Task: estimate the HSE06 on r2SCAN geometries result for an O atom (bonded to 2 In and 1 Zn at 1.89 to 2.06 Å) (the higher in coupling of 2 such) in amorphous InGaZnO₄ cooled from the melt at 3 K/ps (non-defective cell, melt-quench realization 3) (remark: such values missed their lab check; a learned potential made the glass).
Answer: nuclear quadrupole coupling constant C_Q of ¹⁷O 5.84 MHz